Formula & System & Theory & Remark & Bader charge on La at the site of attack [e] & net Bader charge on the departing O [e] & Bader charge of the nitrogen from the molecule [e] & q$_{Bader}$(transferred H) [e] \\
\hline
amorphous LaAlO3 & reaction La-O + NH3 → La-NH2 + H-O of one molecule with one La-O bond, at one 2.33 Å bond picked as typical, with the attacked La bonded to 7 O, and the leaving O to 1 Al and 2 La at angles of 98° and 131° to the bond, with the molecule beside it, before it reacts & r2SCAN+rVV10 & a learned potential made the glass; other bonds change too & 2.13 & -1.52 & -1.51 & 0.46 \\